First-principles data

N on C's site next to a vacancy of C in C (space group Fd-3m) (charge -1, spin 1, about C3v symmetry) was studied in HSE06 hybrid DFT, where its integrated spin density summed over all C sites equals 1.99 electrons and its integrated spin density summed over all N sites equals 0.01 electrons. Within PBEsol on HSE06 geometries, Mn on Si's site in 4H-SiC (space group P63mc) (4H polytype, charge +1, spin 1, on the hexagonal site of Si, about C3v symmetry) (remark: may be spin-contaminated) is found to have an integrated spin density summed over all C sites of -0.20 electrons, an integrated spin density summed over all Mn sites of 2.04 electrons and an integrated spin density summed over all Si sites of 0.16 electrons. The carbon-carbon pair (C_{Si}–C_{Si}) in β-Si3N4 (charge -1, spin 1/2, about C1 symmetry) was studied in PBEsol on HSE06 geometries (remark: this charge is never the stable one), where its integrated spin density summed over all C sites equals 0.59 electrons, its integrated spin density summed over all N sites equals 0.26 electrons and its integrated spin density summed over all Si sites equals 0.14 electrons. Interstitial C next to interstitial C in diamond cubic Si (space group Fd-3m) (charge -1, spin 1/2, about Cs symmetry) was studied in r²SCAN on HSE06 geometries, where its integrated spin density summed over all C sites equals 0.58 electrons and its integrated spin density summed over all Si sites equals 0.42 electrons. Within HSE06 hybrid DFT, carbon in an interstitial position (C_{i}) in monoclinic HfO2 (charge +1, spin 1/2, about C1 symmetry) is found to have an integrated spin density summed over all C sites of 0.61 electrons, an integrated spin density summed over all Hf sites of 0.10 electrons and an integrated spin density summed over all O sites of 0.28 electrons. C on O's site in monoclinic ZrO2 (space group P21/c) (charge +1, spin 1/2, on the O site with 3 Zr at a mean 2.09 Å, about C1 symmetry) was studied in HSE06 hybrid DFT (remark: this charge is never the stable one), where its integrated spin density summed over all C sites equals 0.62 electrons, its integrated spin density summed over all O sites equals 0.25 electrons and its integrated spin density summed over all Zr sites equals 0.12 electrons. Within DD-PBE0 on HSE06 geometries, C on O's site next to Ge on Si's site in alpha-quartz SiO2 (space group P3221) (charge 0, spin 1, about C1 symmetry) is found to have an integrated spin density summed over all C sites of 1.75 electrons, an integrated spin density summed over all Ge sites of 0.03 electrons, an integrated spin density summed over all O sites of 0.17 electrons and an integrated spin density summed over all Si sites of 0.04 electrons.